Calculated properties

Compound, Symmetry, Theory, Theoretical E_gap [eV]
SrHfNiAs2, I-4m2, HISS, 0.8
Pd5AgSi, P4/mmm, HISS, 0.0